According to AMSET without the carriers' screening of phonons (r²SCAN's bands fitted to HSE06's, with spin-orbit coupling), La3Au3Sb4 [I-43d] (temperature: 600, bands: hse06, carriers: holes, doping: 19) has a p-type carrier mobility at 600 K computed with AMSET of 40 cm²/(V s), an AMSET-calculated p-type mobility at 600 K along the axis with the second-highest mobility of 40 cm²/(V s), a relative contribution of polar optical phonons to hole scattering in the pure crystal at 600 K of 93 %, a 1/τ_POP (holes, pure crystal, 600 K) of 36.4 per ps, an AMSET-calculated mobility at 600 K for a hole concentration of 10¹⁹ cm⁻³ of 34 cm²/(V s) and a p-type conductivity at p = 10¹⁹ cm⁻³ and 600 K (AMSET) of 54 S/cm.